Calculated properties

r²SCAN predicts that Na2InAlSe4 (I-4) has a Debye temperature from elastic constants of 174.2 K.
GGA-PBEsol predicts that orthorhombic intermetallic Ta15Co (Cmmm) has a Debye temperature from elastic constants of 249.6 K.